GeSb2Te4, In-on-Ge substitution in a sheet, 1 in 4
functional: DFT-LDA
calculated widest gap near the Fermi level: 0.235 eV
calculated gap between filled and empty levels: 0.000 eV

LiAgTa2O6 (#146), neutral Ta-site vacancy (site 1 of 2), 40-atom cell
functional: DFT (PBEsol)
calculated widest gap near the Fermi level: 2.197 eV
calculated gap between filled and empty levels: 0.000 eV

WMoSe3Te (#156)
functional: SCAN
calculated widest gap near the Fermi level: 0.364 eV
calculated gap between filled and empty levels: 0.364 eV

TiO2 (Imma), Sb substituting for Ti, under +3% of biaxial strain in the (100) plane, 1 in 10
functional: DFT (PBEsol)
calculated widest gap near the Fermi level: 2.499 eV
calculated gap between filled and empty levels: 0.000 eV
measured: undoped TiO2 (anatase, I41/amd): band gap 3.2 eV (bulk value)

TiBr3, Pb-on-Ti substitution in a sheet, 1 in 8
functional: DFT (PBEsol)
calculated widest gap near the Fermi level: 1.170 eV
calculated gap between filled and empty levels: 0.000 eV

Ca2H2ClBr (#99), S-on-Cl substitution, 1 in 4
functional: HSE06 hybrid DFT
calculated widest gap near the Fermi level: 2.906 eV
calculated gap between filled and empty levels: 1.274 eV
net spin moment of the cell: 0.999 μB
largest spin moment on one atom: 0.458 μB

Ga8Se7S (#8)
functional: PBE+D3(BJ)
calculated widest gap near the Fermi level: 0.878 eV
calculated gap between filled and empty levels: 0.878 eV

half-Heusler TiPtGe (F-43m)
functional: DFT (PBE)
calculated widest gap near the Fermi level: 0.861 eV
calculated gap between filled and empty levels: 0.861 eV